formula; symmetry; theory; bulk modulus B [GPa]; experiment
Pt₃Zr₃GeSi₂; Imm2; PET-OMat-S (machine-learned potential); 153; -
AgPdTi₆; Pm3̄; PET-OMAD-S (machine-learned potential); 126; -
Mn₂MoSi; Fm3̄m; LDA; 301; -
AlWTi; P6₃/mmc; PET-MAD-S 1.6 (machine-learned potential); 164; -
Bi₂Se₂Te; Immm; PBEsol; 24; -
ScInN2; R-3m; PBEsol; 196; -
ZrCo₂Ge₂; I4/mmm; LDA; 188; -
Pd₂Ti₃; I4/mmm; PBEsol; 147; -
Sn₄GaIn₃Pd₄; P4̄3m; HSE06; 89; -
Au₂K₃Br; P4/mmm; PBEsol; 18; -
InAuPd₄; C2/m; PET-MAD-S 1.6 (machine-learned potential); 143; -
PdZrSrBaO₆; F4̄3m; MACE-MPA-0+D3(BJ) (machine-learned potential); 144; -
AlB2; P6/mmm; PBEsol; 189; bulk modulus 170 GPa
MgCa₂S₃; P3̄m1; PET-OMAD-S (machine-learned potential); 64; -
NiFe₇; R3̄m; EAM (force field); 165; -
ZrHfAsP; R3m; PBEsol; 141; -
ZrLa₂SrO₆; R3̄; PBEsol; 95; -
RhIrMo₂; Pmm2; PBEsol; 318; -
LuSc2InGaN5; Imm2; SevenNet-0+D3(BJ) (machine-learned potential); 191; -
Sc2SnP; R-3m; SevenNet-0 (machine-learned potential); 91; -
TaSn₂Se₄Te₂; C2/m; r2SCAN+D3(BJ); 29; -
TiNbSi₂; Pmn2₁; PET-MAD-S 1.6 (machine-learned potential); 162; -
Ti₄GeSi; I422; PBEsol; 144; -
Zn₂Au₄CdMgBa₂; C222; PBEsol; 61; -